First-principles data

formula & space group & functional & V/N [Å³ per atom] \\
\hline
Ni-Al compound NiAl$_{3}$ & No. 63 & DFT-PBEsol & 14.4 \\